Simulation summary

PtCoO2 (R-3m) | HSE06 | density of electronic states g(E) within roughly 0.4 eV on either side of the Fermi level: 0.082 states/eV per atom
PtTe (#166), Ru incorporated on the Pt sublattice, 1/14 substitution | rVV10 | density of electronic states g(E) within roughly 0.4 eV on either side of the Fermi level: 0.561 states/eV per atom